Calculated properties

r2SCAN+rVV10 gives a single Ag adatom on Ru(0001) under 1.5% of biaxial compression (remark: the program warned about an electronic state) a nearest-neighbor Ru distance at the lowest-energy site of 2.73 Å, a Δz from the clean surface's topmost atom, at the most stable binding site of 2.24 Å, a net atomic charge from Bader analysis at the most stable site of 0.06 e, an absolute Hirshfeld spin moment of the adatom at its most stable site of 0.00 μB and a ΔE_hcp-fcc of 0.000 eV.